Computed values

alpha-GeSe | rev-vdW-DF2 | m_e* 0.23 m₀
LaScAl2O6 (P-3m1, trigonal) | SevenNet-0 (machine-learned potential) | c44 113.7 GPa
LaLuS3 (P3m1, trigonal) | PBE | heat of formation -2.01 eV per atom
MgPb3Se2Te2 (P3m1, trigonal) | PBEsol | heat of formation -0.39 eV per atom
Pb2TeSeO6 (Pm, monoclinic), uniaxial strain ε = -2% along [010] | PBEsol | a-axis length 4.458 Å | unit-cell parameter b 5.560 Å | cell length c 6.700 Å | mass density 7.419 g cm⁻³ | nearest-neighbor distance averaged over all atoms 1.943 Å | shortest center-to-vertex distance in the O coordination polyhedron 1.705 Å
W4BO (I-4m2, tetragonal) | PET-MAD-S 1.6 (machine-learned potential) (remark: without LO-TO splitting) | highest Γ-point phonon frequency 732 1/cm
In4GaSb5 (I-4m2, tetragonal) | r2SCAN+rVV10 | computed band gap 0.00 eV; vs measured: Ga0.2In0.8Sb (alloy, F-43m): band gap 0.23 eV (polycrystal, 300 K, electrical and optical)
AlB5P6 (Amm2, orthorhombic) | GFN1-xTB (tight binding) | atomic volume 17.6 Å³/atom
InAlN2 (P3m1, trigonal) | PBEsol | a-axis length 3.307 Å | cell length c 5.449 Å | mass density 5.463 g cm⁻³ | nearest-neighbor distance averaged over all atoms 1.953 Å | shortest center-to-vertex distance in the Al coordination polyhedron 1.866 Å | longest Al bond length in the first coordination shell 1.985 Å
MnZnO2 (Pmc2_1, orthorhombic), -3% isotropic strain within the (001) plane | PBE | max. atomic spin moment m_s 4.353 Bohr magnetons | strain-induced change in total energy 11.75 meV per atom | direction-averaged in-plane stress σ_ip (positive for tension) -4.672 GPa
Ta6ZrC7 (Immm, orthorhombic) | PET-OMAD-S (machine-learned potential) | heat of formation -0.74 eV per atom
KAgO (I4/mmm, tetragonal), +1.5% shear, axes [110] and [001] | r2SCAN | m_e* 0.62 m₀